DFT results

Al on Hf's site near the interface of amorphous HfO2 on amorphous Al2O3, 5.5 Å into the amorphous HfO2 from interface 2, at a site bonded to 6 O by DFT-r2SCAN (remark: one site in one model; shallow levels aren't counted) -> stable charge with the Fermi level at the VBM of amorphous HfO2 0.00 e, stable charge with the Fermi level at the CBM of amorphous HfO2 -1 e